{"compound": "Li2CdSiSe4", "space_group": "I-4", "system": "-2.4% axial strain along [100] at fixed cross-section", "method": "DFT (PBEsol)", "strain energy E_s [meV per atom]": 2.125, "tension-positive uniaxial stress [GPa]": -1.204}
{"compound": "Be2SnGeP4", "space_group": "I-4", "system": "under biaxial strain of -0.5% in the (001) plane", "method": "DFT (PBEsol)", "strain energy E_s [meV per atom]": 0.442, "mean in-plane stress σ_∥ (positive = tensile) [GPa]": -0.775}